| Formula | System | Theory | Remark | Result |
|---|---|---|---|---|
| rutile-phase TiO₂ containing 1 Be and 2 Sb in place of Ti atoms per 16 formula units | lowest-energy configuration found, zero stress, space group P1 | r²SCAN+rVV10 | not checked against measurements; the rutile cell is partly reconstructed; the rutile cell can't hold a distortion that may lower it | O character of the VBM 0.98; Ti-projected weight of the conduction band edge 0.92; O-projected weight of the conduction band edge 0.06 |
| perovskite BaTiO₃:Sr,Zr (6 Sr_Ba + 6 Zr_Ti per 8 f.u.) | one SQS, stress-free, space group Cc | r²SCAN+rVV10 | not checked against measurements | O character of the VBM 0.97; Ti-projected weight of the conduction band edge 0.70; Zr-projected weight of the conduction band edge 0.18; O-projected weight of the conduction band edge 0.09 |
| anatase-type TiO₂ with S occupying 1 of the O sites in 16 formula units | SG P1, stress = 0 | r²SCAN+rVV10 | not checked against measurements; functionals give different space groups | O character of the VBM 0.52; S character of the VBM 0.30; Ti character of the VBM 0.18; Ti-projected weight of the conduction band edge 0.98 |
| a (001) superlattice of perovskite SrTiO3 and CaTiO3 | 1 and 3 cation planes in turn, stress-free, space group Pmc21 | r²SCAN+rVV10 | not checked against measurements | O character of the VBM 0.95; Ti-projected weight of the conduction band edge 0.94 |
| anatase-phase TiO₂/HfO₂ superlattice with (100) interfaces | 2 and 1 cation planes in turn, stress-free, space group Imma | r²SCAN+rVV10 | not checked against measurements; functionals give different space groups | O character of the VBM 0.97; Ti-projected weight of the conduction band edge 0.93 |
| anatase-phase TiO₂/GeO₂ superlattice with (100) interfaces | 2 and 1 cation planes in turn, stress-free, space group Imma | r²SCAN+rVV10 | not checked against measurements | O character of the VBM 0.99; Ti-projected weight of the conduction band edge 0.94; O-projected weight of the conduction band edge 0.06 |
| anatase-phase TiO₂ with 1 Ti replaced by Lu and 1 O replaced by F in a cell of 16 formula units | lowest-energy ordering sampled, stress-free Pm structure | r²SCAN+rVV10 | not checked against measurements; 4f levels left out | O character of the VBM 0.96; Ti-projected weight of the conduction band edge 0.97 |
| coherent, periodic (111) multilayer of perovskite-phase CaTiO₃ and CaZrO₃ | P21/c phase, 1/1 cation-layer periodicity, no external stress | r²SCAN+rVV10 | not checked against measurements | O character of the VBM 0.96; Ti-projected weight of the conduction band edge 0.76; Zr-projected weight of the conduction band edge 0.16; O-projected weight of the conduction band edge 0.05 |
| perovskite SrZrO₃:Ga,F (1 Ga_Zr + 1 F_O per 8 f.u.) | lowest-energy configuration found, zero stress, space group P1 | r²SCAN+rVV10 | not checked against measurements | O character of the VBM 0.95; Zr-projected weight of the conduction band edge 0.86; O-projected weight of the conduction band edge 0.07; Sr-projected weight of the conduction band edge 0.07 |
| perovskite CaTiO3 with 4 Na for Ca and 4 Nb for Ti in 8 formula units | one quasi-random cell, stress-free, space group P1 | r²SCAN+rVV10 | not checked against measurements | O character of the VBM 0.96; Nb-projected weight of the conduction band edge 0.63; Ti-projected weight of the conduction band edge 0.30; O-projected weight of the conduction band edge 0.06 |
| perovskite BaTiO3 with 2 Nd for Ba and 1 Ba vacancy in 8 formula units | lowest arrangement found, stress-free, space group P4mm | r²SCAN+rVV10 | not checked against measurements; 4f levels left out | O character of the VBM 0.99; Ti-projected weight of the conduction band edge 0.95 |
| anatase-phase TiO₂/ZrO₂ superlattice with (100) interfaces | P2/c phase, 2/2 cation-layer periodicity, no external stress | r²SCAN+rVV10 | not checked against measurements | O character of the VBM 0.98; Ti-projected weight of the conduction band edge 0.82; Zr-projected weight of the conduction band edge 0.12; O-projected weight of the conduction band edge 0.05 |
| perovskite PbTiO3 with 4 Zr for Ti in 8 formula units | one quasi-random cell, stress-free, space group Cc | r²SCAN+rVV10 | not checked against measurements | O character of the VBM 0.67; Pb character of the VBM 0.31; Ti-projected weight of the conduction band edge 0.81; O-projected weight of the conduction band edge 0.10; Zr-projected weight of the conduction band edge 0.06 |